Sr2Bi2O7 (space group Imma) by optB88-vdW → V/N 15.9 Å3/atom
SiGe (space group No. 146), P = 7.5 GPa by GFN1-xTB (tight binding) → V/N 19.5 Å3/atom